Computed values

- Ir3Se2Te4 (C2/m): r²SCAN minimum first-shell coordination distance d_min of Te 2.592 angstrom, first-shell Te bond distance (max.) 2.873 angstrom
- Fe2PdPtTe8 (C2/m, monoclinic): PBEsol (remark: doubtful) minimum first-shell coordination distance d_min of Te 2.543 angstrom